VN (P$\bar{6}$m2, hexagonal), point defect Cd$_{\mathrm{N}}$; r2SCAN (remark: a structure wasn't relaxed in its final electronic state); partial charge on cadmium from Bader analysis: -0.19 e; Cd magnetic moment: 0.22 μB; trace of the relaxation volume tensor: 18.3 Å³; minimum Cd-V distance: 2.30 angstrom; minimum Cd-N distance: 2.65 angstrom
Ti2CN (I41/amd), Cd on Ti's site, an ordered alloy; r2SCAN; partial charge on cadmium from Bader analysis: 0.99 e; Cd magnetic moment: 0 μB; trace of the relaxation volume tensor: 7.1 Å³; minimum Cd-C distance: 2.24 angstrom; minimum Cd-N distance: 2.30 angstrom
TiAlN$_2$ (I4$_1$/amd, tetragonal), point defect Cd$_{\mathrm{N}}$, an ordered alloy; r2SCAN; partial charge on cadmium from Bader analysis: -0.87 e; Cd magnetic moment: 0 μB; trace of the relaxation volume tensor: 19.6 Å³; minimum Cd-Al distance: 2.35 angstrom; minimum Cd-Ti distance: 2.35 angstrom; minimum Cd-N distance: 2.88 angstrom